With LDA on r2SCAN+rVV10 geometries, we obtain for a slab model of the tetragonal HfO2 (101) surface (P42/nmc, free-standing, 6 cation layers) (indexed on a 3.6 × 3.6 × 5.2 Å cell, bare, doped with 1 Ce for Hf per 45 Å² cell, dopants in the outermost cation layer) (remark: not checked against measurements; the doped film is only metastable) a solution energy (taking up fluorite CeO2 and giving off monoclinic HfO2) of -0.820 eV per Ce and a change on doping in the vacuum-level step (face near the dopants minus far face) of -0.41 eV.